Task: estimate the HSE06 result for Ba2Ni3PdP8 (P-4m2) (remark: doubtful: the cell and its end members may not have kept one structure).
Answer: ΔH_mix relative to BaPd₂P₄ (I4/mmm) and BaNi₂P₄ (I4/mmm) 7.857 meV atom⁻¹

Q: What does HISS+SOC give for BaNiPdP₄ (#119)?
A: The ΔH_mix relative to BaPd₂P₄ (I4/mmm) and BaNi₂P₄ (I4/mmm) is 22.01 meV atom⁻¹.